Calculated properties

compound  symmetry  system  theory  average nearest-neighbor distance [angstrom]  geometric slab thickness excluding atomic radii [angstrom]  smallest interatomic separation [angstrom]
(010) Lu2N3Y surface  No. 71  d_slab = 4.8 Å  DFT (PBE)  2.245  2.447  2.223